Computed values

cubic ZrGd3O (space group No. 221); DFT (r2SCAN); formation energy per atom: -1.12 eV per atom
orthorhombic Au6Cu5Rh (space group No. 71); DFT (r2SCAN); real part of the dielectric constant at a wavelength of 633 nm: -12; imaginary relative permittivity (2nk) at 633 nm: 16
orthorhombic PbK2O3 (space group No. 36); DFT (r2SCAN); elastic stiffness constant C44: 22.1 GPa; elastic stiffness constant C55: 10.4 GPa; elastic stiffness constant C66: 15.0 GPa
tetragonal InRuScY (space group No. 99); DFT (r2SCAN); Y 4d orbital occupancy per atom: 2.1; yttrium 4d band centre (filled states only, Fermi level at zero): -1.92 eV; Sc 3d orbital occupancy per atom: 1.8; scandium 3d band centre (filled states only, Fermi level at zero): -1.85 eV; Ru 4d orbital occupancy per atom: 7.5; ruthenium 4d band centre (filled states only, Fermi level at zero): -1.93 eV
orthorhombic Pt5Sr2Ge3 (space group No. 72); DFT (r2SCAN); bandgap calculated with spin–orbit coupling (SOC): 0.00 eV
tetragonal Al2CaTe4 (space group No. 125); r2SCAN+rVV10; E(VB) − E(VB−1): 0.04 eV
orthorhombic MgYO (space group No. 64); DFT (r2SCAN); D(E_F): 0.17 per eV per atom
cubic AlZnCa2 (space group No. 225); DFT (r2SCAN); bare plasma frequency ω_pl: 5.57 eV; RMS Fermi velocity: 7.96 ×10⁵ m/s; resistivity–mean free path product (ρλ): 13.2 ×10⁻¹⁶ Ω m²